Calculated properties

## clean Si(111)-2×2 with adatoms, gain peak (mostly the symmetric Si-H stretch of SiH3 bonded to Si) in the infrared difference spectrum (after less before, reacting groups only, field normal to the surface, 20 cm-1 line width) of the step SiH4(g) → SiH3* + H* (at an adatom and the nearest rest atom (bare Si and bare Si)), 1.5 nm² surface cell
r2SCAN+rVV10 results
remark: the product may have lower forms
harmonic vibrational frequency: 2190 1/cm

## acac(ads) + CH3OH(ads) → Hacac(ads) + CH3O(ads) on Ru(10-11), Hacac: acetylacetone (enol), acac: acetylacetonate
optB88-vdW//rev-vdW-DF2 results
remark: not checked against measurements
reaction energy at infinite separation of the adsorbed species: -0.11 eV

## amorphous ZrO2, one He atom, at one cell's lowest site, centred 2.2 Å from the nearest atom of the undisturbed glass, closest contact He to O 2.33 Å, at rest
r2SCAN+rVV10 results
remark: a learned potential made the glass
q_Bader(He): -0.04 e
maximum displacement d_max of any glass atom: 0.13 Å
distortion energy of the glass matrix: 0.04 eV

## Si3Ge (P-4m2) doped with nitrogen to 7.5×10²⁰ cm⁻³ (6.25% of the germanium sites), ordered alloy, periodic array of neutral dopants, at the undoped r2SCAN lattice, site symmetry m, no spin-orbit coupling
HSE06 on r2SCAN geometries results
remark: not checked against measurements; another form is close in energy, and other methods may prefer it
magnetic moment per dopant atom: 1 μB
local spin moment m_N: 0.05 μB
magnetic moment on the neighbours of N: 0.23 μB